DFT results

PET-MAD-S 1.6 (machine-learned potential) run on cubic dilithium sulfide finished: frequency of the lowest Γ-point optical mode (negative values denote imaginary frequencies) = 331.4 1/cm
PBEsol run on potassium iodide (Fm-3m, cubic) finished: Poisson's ratio (Hill) = 0.285, polycrystalline P-wave velocity = 2.525 km s⁻¹, transverse elastic wave velocity in the polycrystal = 1.384 km s⁻¹, ΘD (elastic) = 131.0 K [expt.: Poisson's ratio 0.29 (NaCl structure, polycrystal, 298 K, Voigt-Reuss-Hill average of single-crystal constants, from single-crystal elastic constants), longitudinal speed of sound 2.57 km/s (298 K), transverse speed of sound 1.387 km/s (rock salt, single crystal, 298 K, Hill average of single-crystal constants, ultrasonic pulse), Debye temperature 130.1 K (calorimetric, specific heat)]
PBEsol run on ordered Mg0.5Zn0.5O (P3m1, trigonal) finished: Voigt–Reuss–Hill shear modulus = 43.33 GPa, VRH-averaged elastic modulus E = 117.3 GPa, elastic constant C11 = 200.4 GPa, elastic constant C12 = 113.7 GPa, elastic constant C13 = 99.58 GPa
PBEsol run on B1 calcium monotelluride, (001) biaxial strain, ε = -1% finished: polycrystalline P-wave velocity = 4.167 km s⁻¹, transverse elastic wave velocity in the polycrystal = 2.417 km s⁻¹, ΘD (elastic) = 255.3 K